Relaxed structures from a DFT study of interstitial Ti at the perfect 60° dislocation in Si (Fd-3m)

They can include metastable forms and reference structures, such as a clean host or a free molecule. Learned potentials proposed many of the starting structures, and made any amorphous part.

The defect in the dipole's cell (Si576Ti, net moment 2 μB), relaxed in r2SCAN:
577
Lattice="18.2425 -18.9558 -1.0481 21.6862 18.9558 0.6063 0 0 15.3992" pbc="T T T"
Si 23.824 -0.399 -0.183
Si 25.964 0.444 -0.195
Si 17.624 -2.762 -0.061
Si 19.833 -16.195 0.007
Si 22.113 -15.397 0.021
Si 15.475 -3.598 0.006
Si 22.104 -3.558 -0.034
Si 24.312 -2.736 -0.014
Si 15.498 -15.431 0.064
Si 15.645 -13.08 0.133
Si 22.278 -13.03 0.071
Si 24.549 -12.27 0.112
Si 17.85 -12.247 0.087
Si 17.892 -9.889 0.106
Si 24.593 -9.877 0.11
Si 20.102 -9.083 0.082
Si 13.497 -6.833 0.144
Si 20.045 -6.721 0.051
Si 26.835 -6.655 0.131
Si 15.639 -5.95 0.086
Si 22.255 -5.922 0.052
Si 29.098 -3.307 0.134
Si 11.293 -3.18 0.142
Si 13.541 -9.15 0.174
Si 26.847 -9.08 0.171
Si 29.081 -5.758 0.202
Si 11.342 -9.881 0.341
Si 31.533 -2.63 0.345
Si 10.886 -0.932 0.33
Si 32.247 -0.325 0.447
Si 9.123 -6.143 0.481
Si 38.802 -0.421 0.509
Si 34.52 0.399 0.512
Si 6.907 -6.782 0.602
Si 9.137 -3.857 0.587
Si 34.966 2.733 0.726
Si 4.98 -2.744 0.754
Si 30.802 3.845 0.897
Si 33.031 6.769 0.878
Si 5.427 -0.409 0.967
Si 7.702 0.309 1.037
Si 1.146 0.421 0.971
Si 30.815 6.131 1
Si 29.054 0.915 1.148
Si 8.398 2.616 1.133
Si 28.595 9.868 1.139
Si 28.646 3.164 1.337
Si 10.838 3.281 1.343
Si 10.837 5.732 1.299
Si 26.439 6.819 1.335
Si 13.08 9.039 1.323
Si 26.395 9.138 1.306
Si 24.294 13.072 1.347
Si 17.675 5.909 1.432
Si 24.297 5.937 1.394
Si 13.089 6.617 1.364
Si 19.886 6.707 1.43
Si 19.833 9.071 1.399
Si 15.335 9.835 1.375
Si 22.043 9.879 1.374
Si 15.415 12.227 1.424
Si 22.089 12.238 1.393
Si 17.675 13.028 1.412
Si 24.446 15.424 1.416
Si 15.621 2.721 1.496
Si 22.312 2.749 1.541
Si 17.829 3.543 1.514
Si 24.462 3.584 1.473
Si 17.833 15.393 1.462
Si 20.114 16.196 1.473
Si 13.973 -0.46 1.674
Si 20.539 -0.412 1.726
Si 16.112 0.385 1.663
Si 22.716 0.407 1.734
Si 27.19 -0.291 1.752
Si 18.768 -15.394 1.944
Si 18.754 -3.567 1.88
Si 25.544 -3.496 1.942
Si 14.372 -2.81 1.926
Si 20.938 -2.759 1.869
Si 16.536 -16.236 1.968
Si 18.936 -13.035 2.001
Si 21.173 -12.234 1.997
Si 21.221 -9.867 2.006
Si 16.797 -9.097 2.036
Si 23.457 -9.078 2.024
Si 16.735 -6.744 2.012
Si 23.416 -6.699 1.987
Si 18.919 -5.927 1.968
Si 25.648 -5.882 2.028
Si 12.359 -3.908 2.046
Si 27.787 -2.607 1.995
Si 14.583 -12.262 2.066
Si 14.613 -9.925 2.095
Si 27.97 -9.929 2.114
Si 30.221 -6.63 2.144
Si 12.432 -6.19 2.122
Si 10.236 -9.163 2.305
Si 32.502 -5.876 2.255
Si 32.64 -3.491 2.277
Si 34.984 -2.758 2.344
Si 31.179 0.711 2.264
Si 10.226 -6.863 2.366
Si 35.513 -0.431 2.434
Si 8.117 -2.951 2.547
Si 37.778 0.384 2.453
Si 5.859 -5.961 2.551
Si 5.929 -3.634 2.647
Si 33.969 3.612 2.668
Si 10.84 -0.9 2.775
Si 31.764 2.936 2.759
Si 34.063 5.943 2.773
Si 2.187 -0.393 2.896
Si 4.473 0.409 2.936
Si 8.562 -0.669 2.958
Si 4.955 2.745 2.994
Si 29.719 6.829 2.976
Si 29.697 9.132 3.036
Si 7.299 3.464 3.06
Si 7.419 5.854 3.094
Si 27.553 6.05 3.241
Si 9.706 6.593 3.199
Si 11.955 9.894 3.224
Si 25.305 9.938 3.225
Si 12.147 2.619 3.323
Si 14.284 5.867 3.309
Si 16.518 6.682 3.346
Si 23.19 6.729 3.317
Si 16.481 9.061 3.313
Si 23.133 9.083 3.293
Si 18.717 9.857 3.324
Si 18.772 12.225 3.338
Si 25.338 12.265 3.258
Si 21.009 13.032 3.33
Si 25.562 2.799 3.415
Si 14.394 3.486 3.386
Si 21.176 3.558 3.446
Si 27.65 3.724 3.369
Si 21.007 5.917 3.362
Si 21.182 15.393 3.387
Si 23.424 16.226 3.37
Si 12.686 0.301 3.502
Si 18.993 2.747 3.461
Si 17.221 -0.425 3.63
Si 19.384 0.4 3.622
Si 23.928 -0.388 3.681
Si 26.096 0.49 3.681
Si 22.109 -3.552 3.814
Si 17.632 -2.767 3.795
Si 24.324 -2.736 3.836
Si 19.831 -16.193 3.859
Si 15.48 -15.431 3.9
Si 22.109 -15.39 3.87
Si 22.276 -13.026 3.92
Si 17.848 -12.249 3.935
Si 20.102 -9.082 3.929
Si 20.048 -6.718 3.897
Si 15.638 -5.957 3.941
Si 22.26 -5.919 3.897
Si 15.485 -3.603 3.851
Si 11.215 -3 3.856
Si 15.639 -13.077 3.971
Si 24.547 -12.265 3.959
Si 17.891 -9.889 3.954
Si 24.592 -9.873 3.957
Si 26.846 -9.077 4.017
Si 13.509 -6.873 4.049
Si 26.835 -6.652 3.972
Si 29.083 -5.762 4.036
Si 29.082 -3.312 3.977
Si 13.545 -9.183 4.053
Si 11.339 -9.906 4.196
Si 31.504 -2.636 4.181
Si 32.07 -0.302 4.204
Si 9.132 -6.097 4.319
Si 34.415 0.41 4.321
Si 6.917 -6.755 4.445
Si 9.129 -3.798 4.411
Si 38.81 -0.429 4.364
Si 5.006 -2.744 4.621
Si 34.938 2.733 4.559
Si 33.021 6.741 4.735
Si 1.133 0.425 4.816
Si 30.811 3.783 4.768
Si 5.529 -0.42 4.858
Si 30.806 6.082 4.861
Si 7.874 0.289 4.975
Si 8.431 2.624 4.994
Si 28.598 9.892 4.984
Si 26.426 6.859 5.13
Si 26.391 9.17 5.127
Si 10.854 3.292 5.201
Si 10.845 5.742 5.152
Si 24.297 5.945 5.238
Si 13.094 6.629 5.212
Si 13.084 9.054 5.168
Si 15.336 9.854 5.224
Si 22.045 9.879 5.226
Si 15.39 12.246 5.221
Si 22.093 12.24 5.246
Si 24.302 13.068 5.209
Si 15.611 2.72 5.344
Si 28.724 2.985 5.322
Si 24.451 3.59 5.327
Si 17.674 5.902 5.284
Si 19.885 6.705 5.284
Si 19.833 9.07 5.252
Si 17.66 13.018 5.262
Si 17.83 15.382 5.31
Si 24.463 15.423 5.28
Si 20.11 16.189 5.321
Si 22.303 2.755 5.384
Si 17.826 3.536 5.366
Si 13.841 -0.506 5.497
Si 16.008 0.373 5.498
Si 22.715 0.412 5.548
Si 20.551 -0.412 5.556
Si 18.758 -3.571 5.732
Si 20.941 -2.759 5.717
Si 27.251 -0.316 5.676
Si 16.521 -16.231 5.811
Si 18.761 -15.397 5.793
Si 21.17 -12.236 5.848
Si 23.413 -6.704 5.836
Si 18.927 -5.928 5.817
Si 12.287 -3.739 5.81
Si 25.539 -3.506 5.794
Si 14.375 -2.813 5.763
Si 18.932 -13.038 5.851
Si 14.601 -12.276 5.922
Si 21.218 -9.869 5.856
Si 16.802 -9.094 5.887
Si 23.456 -9.083 5.873
Si 16.744 -6.741 5.862
Si 12.384 -6.064 5.938
Si 25.646 -5.889 5.874
Si 27.786 -2.637 5.851
Si 14.631 -9.95 5.954
Si 27.971 -9.922 5.961
Si 30.221 -6.62 5.988
Si 10.24 -9.146 6.144
Si 32.502 -5.864 6.073
Si 32.641 -3.475 6.113
Si 10.217 -6.843 6.205
Si 34.984 -2.752 6.186
Si 35.474 -0.418 6.243
Si 31.379 0.657 6.218
Si 37.758 0.389 6.284
Si 5.876 -5.956 6.407
Si 8.179 -2.951 6.421
Si 29.099 0.883 6.401
Si 5.973 -3.625 6.512
Si 34.014 3.621 6.532
Si 31.825 2.938 6.632
Si 34.081 5.948 6.629
Si 2.167 -0.389 6.727
Si 4.434 0.422 6.746
Si 4.955 2.751 6.835
Si 29.711 6.848 6.814
Si 8.763 -0.726 6.915
Si 7.299 3.48 6.9
Si 7.419 5.866 6.938
Si 29.7 9.149 6.876
Si 9.706 6.601 7.047
Si 27.579 3.893 7.132
Si 27.505 6.176 7.057
Si 23.139 9.086 7.145
Si 11.956 9.901 7.072
Si 25.323 9.914 7.086
Si 25.355 12.251 7.115
Si 12.149 2.589 7.181
Si 14.39 3.478 7.238
Si 14.28 5.863 7.159
Si 21.015 5.915 7.213
Si 16.514 6.678 7.195
Si 23.199 6.732 7.168
Si 16.478 9.058 7.153
Si 18.714 9.855 7.176
Si 18.769 12.223 7.181
Si 21.005 13.029 7.179
Si 21.174 15.39 7.236
Si 23.409 16.23 7.212
Si 18.997 2.746 7.312
Si 25.564 2.798 7.252
Si 21.181 3.555 7.3
Si 17.22 -0.42 7.446
Si 12.749 0.275 7.426
Si 23.823 -0.398 7.515
Si 19.396 0.399 7.453
Si 25.963 0.447 7.503
Si 17.625 -2.762 7.638
Si 19.834 -16.194 7.707
Si 22.114 -15.396 7.721
Si 20.045 -6.721 7.749
Si 22.255 -5.922 7.745
Si 15.475 -3.598 7.706
Si 22.102 -3.558 7.663
Si 24.309 -2.735 7.679
Si 15.499 -15.43 7.765
Si 15.646 -13.079 7.833
Si 22.278 -13.029 7.77
Si 24.55 -12.269 7.811
Si 17.85 -12.246 7.787
Si 17.892 -9.888 7.805
Si 24.594 -9.875 7.807
Si 20.102 -9.083 7.78
Si 13.497 -6.833 7.844
Si 26.838 -6.652 7.818
Si 15.639 -5.95 7.786
Si 29.096 -3.301 7.829
Si 11.293 -3.18 7.842
Si 13.541 -9.151 7.873
Si 26.848 -9.077 7.866
Si 29.084 -5.75 7.883
Si 11.342 -9.882 8.04
Si 31.532 -2.622 8.031
Si 10.887 -0.932 8.03
Si 32.248 -0.32 8.136
Si 9.123 -6.143 8.181
Si 38.804 -0.42 8.209
Si 34.521 0.401 8.212
Si 6.907 -6.782 8.303
Si 9.137 -3.857 8.287
Si 34.966 2.734 8.425
Si 4.98 -2.743 8.454
Si 30.803 3.841 8.593
Si 33.031 6.768 8.577
Si 5.427 -0.408 8.667
Si 7.702 0.309 8.736
Si 1.147 0.422 8.671
Si 30.815 6.128 8.699
Si 29.047 0.917 8.845
Si 8.398 2.617 8.832
Si 28.595 9.867 8.839
Si 28.646 3.166 9.037
Si 10.838 3.283 9.041
Si 10.838 5.736 8.996
Si 26.439 6.82 9.035
Si 13.077 9.049 9.014
Si 26.395 9.138 9.006
Si 15.42 12.227 9.008
Si 24.293 13.072 9.048
Si 17.675 5.909 9.133
Si 24.297 5.938 9.094
Si 13.088 6.624 9.06
Si 19.886 6.708 9.131
Si 19.832 9.071 9.1
Si 15.334 9.836 9.071
Si 22.043 9.879 9.075
Si 22.088 12.238 9.095
Si 17.677 13.03 9.111
Si 24.446 15.424 9.116
Si 15.621 2.721 9.195
Si 22.311 2.75 9.241
Si 17.829 3.543 9.215
Si 24.462 3.585 9.172
Si 17.832 15.396 9.157
Si 20.114 16.197 9.173
Si 13.973 -0.46 9.373
Si 20.539 -0.412 9.426
Si 16.112 0.385 9.362
Si 22.716 0.407 9.433
Si 27.186 -0.289 9.451
Si 18.773 -15.389 9.644
Si 18.754 -3.567 9.58
Si 25.535 -3.493 9.636
Si 14.372 -2.81 9.626
Si 20.938 -2.759 9.567
Si 16.543 -16.23 9.668
Si 18.939 -13.032 9.701
Si 21.175 -12.232 9.696
Si 21.221 -9.866 9.705
Si 16.798 -9.096 9.735
Si 23.457 -9.08 9.721
Si 16.736 -6.743 9.711
Si 23.409 -6.701 9.683
Si 18.92 -5.926 9.667
Si 25.639 -5.878 9.706
Si 12.359 -3.908 9.746
Si 27.776 -2.61 9.679
Si 14.585 -12.261 9.766
Si 14.614 -9.924 9.794
Si 27.968 -9.934 9.809
Si 30.209 -6.654 9.815
Si 12.432 -6.19 9.822
Si 32.564 -5.901 9.856
Si 32.681 -3.454 9.937
Si 31.177 0.718 9.946
Si 10.237 -9.164 10.004
Si 35.009 -2.745 10.049
Si 10.226 -6.863 10.066
Si 35.531 -0.421 10.13
Si 8.117 -2.951 10.247
Si 37.788 0.393 10.154
Si 5.858 -5.961 10.251
Si 5.929 -3.633 10.347
Si 33.973 3.615 10.366
Si 10.84 -0.9 10.475
Si 31.767 2.941 10.46
Si 34.065 5.945 10.473
Si 2.187 -0.393 10.596
Si 4.472 0.41 10.636
Si 8.562 -0.669 10.657
Si 4.956 2.745 10.693
Si 29.72 6.828 10.675
Si 29.697 9.131 10.735
Si 7.298 3.463 10.759
Si 7.418 5.853 10.792
Si 27.553 6.05 10.941
Si 9.704 6.589 10.898
Si 11.956 9.88 10.928
Si 25.305 9.938 10.925
Si 12.146 2.619 11.022
Si 14.283 5.868 11.005
Si 16.516 6.684 11.045
Si 23.19 6.729 11.017
Si 16.478 9.065 11.01
Si 23.133 9.083 10.993
Si 18.715 9.857 11.025
Si 18.767 12.224 11.037
Si 25.337 12.265 10.958
Si 21.005 13.033 11.03
Si 25.562 2.799 11.115
Si 14.393 3.486 11.084
Si 21.176 3.558 11.146
Si 27.65 3.725 11.069
Si 21.007 5.916 11.062
Si 21.182 15.393 11.086
Si 23.423 16.227 11.07
Si 12.686 0.3 11.201
Si 18.993 2.747 11.161
Si 17.221 -0.425 11.33
Si 19.384 0.4 11.322
Si 23.927 -0.387 11.381
Si 26.095 0.489 11.381
Si 22.108 -3.551 11.514
Si 17.632 -2.767 11.495
Si 24.323 -2.735 11.536
Si 19.835 -16.191 11.558
Si 15.492 -15.42 11.6
Si 22.111 -15.389 11.57
Si 22.275 -13.026 11.619
Si 17.852 -12.244 11.634
Si 20.104 -9.08 11.629
Si 20.048 -6.716 11.596
Si 15.638 -5.957 11.641
Si 22.261 -5.918 11.597
Si 15.485 -3.603 11.551
Si 11.215 -3 11.556
Si 15.644 -13.069 11.671
Si 24.545 -12.27 11.659
Si 17.893 -9.885 11.654
Si 24.584 -9.88 11.657
Si 26.843 -9.103 11.718
Si 13.51 -6.873 11.748
Si 26.766 -6.682 11.671
Si 28.99 -5.817 11.739
Si 29.058 -3.282 11.66
Si 13.545 -9.183 11.753
Ti 31.372 -5.009 11.838
Si 11.339 -9.906 11.896
Si 31.517 -2.519 11.877
Si 32.103 -0.221 11.905
Si 9.132 -6.097 12.018
Si 34.451 0.431 12.022
Si 6.917 -6.755 12.144
Si 9.129 -3.798 12.111
Si 38.817 -0.427 12.064
Si 5.004 -2.744 12.32
Si 34.952 2.751 12.26
Si 33.021 6.741 12.435
Si 1.135 0.429 12.515
Si 30.81 3.782 12.47
Si 5.528 -0.42 12.557
Si 30.806 6.082 12.561
Si 7.872 0.288 12.674
Si 8.43 2.623 12.693
Si 28.598 9.892 12.683
Si 26.426 6.859 12.83
Si 26.392 9.17 12.826
Si 10.852 3.289 12.9
Si 10.842 5.738 12.851
Si 24.298 5.944 12.938
Si 13.092 6.619 12.911
Si 13.082 9.038 12.866
Si 15.326 9.847 12.923
Si 22.044 9.879 12.926
Si 15.411 12.236 12.921
Si 22.09 12.24 12.946
Si 24.3 13.068 12.909
Si 15.61 2.721 13.043
Si 28.723 2.984 13.022
Si 24.451 3.589 13.027
Si 17.672 5.904 12.984
Si 19.884 6.704 12.983
Si 19.833 9.069 12.951
Si 17.666 13.026 12.965
Si 17.846 15.383 13.009
Si 24.461 15.423 12.98
Si 20.116 16.193 13.021
Si 22.303 2.755 13.084
Si 17.825 3.537 13.065
Si 13.841 -0.505 13.196
Si 16.008 0.373 13.198
Si 22.715 0.412 13.249
Si 20.551 -0.412 13.257
Si 18.759 -3.57 13.433
Si 20.942 -2.759 13.418
Si 27.25 -0.319 13.375
Si 16.526 -16.228 13.51
Si 18.764 -15.394 13.492
Si 21.171 -12.236 13.548
Si 23.406 -6.706 13.539
Si 18.928 -5.928 13.518
Si 12.287 -3.739 13.509
Si 25.538 -3.504 13.495
Si 14.375 -2.813 13.463
Si 18.934 -13.036 13.551
Si 14.603 -12.274 13.622
Si 21.217 -9.869 13.556
Si 16.803 -9.093 13.587
Si 23.455 -9.085 13.575
Si 16.745 -6.74 13.562
Si 12.384 -6.064 13.638
Si 25.637 -5.885 13.594
Si 27.788 -2.642 13.559
Si 14.632 -9.949 13.655
Si 27.966 -9.936 13.667
Si 30.194 -6.679 13.728
Si 10.24 -9.146 13.844
Si 32.676 -3.462 13.842
Si 10.217 -6.843 13.904
Si 32.542 -5.907 13.866
Si 35.004 -2.751 13.881
Si 35.486 -0.415 13.946
Si 31.377 0.664 13.938
Si 37.764 0.394 13.982
Si 5.875 -5.956 14.106
Si 8.178 -2.951 14.12
Si 29.096 0.882 14.101
Si 5.973 -3.625 14.211
Si 34.016 3.623 14.234
Si 31.826 2.946 14.337
Si 34.082 5.95 14.329
Si 2.167 -0.389 14.426
Si 4.432 0.422 14.445
Si 4.954 2.749 14.535
Si 29.711 6.848 14.514
Si 8.763 -0.727 14.615
Si 7.297 3.477 14.6
Si 7.415 5.861 14.639
Si 29.7 9.149 14.575
Si 9.702 6.591 14.748
Si 27.579 3.892 14.832
Si 27.505 6.175 14.757
Si 23.139 9.085 14.843
Si 11.957 9.865 14.773
Si 25.323 9.914 14.785
Si 25.355 12.251 14.813
Si 12.148 2.587 14.881
Si 14.39 3.476 14.938
Si 14.279 5.86 14.86
Si 21.015 5.915 14.912
Si 16.512 6.68 14.894
Si 23.199 6.731 14.868
Si 16.475 9.061 14.855
Si 18.712 9.854 14.873
Si 18.767 12.221 14.884
Si 21.003 13.03 14.879
Si 21.174 15.389 14.935
Si 23.408 16.231 14.912
Si 18.996 2.746 15.011
Si 25.565 2.795 14.952
Si 21.181 3.554 14.999
Si 17.219 -0.42 15.145
Si 12.749 0.274 15.125
Si 19.396 0.399 15.153
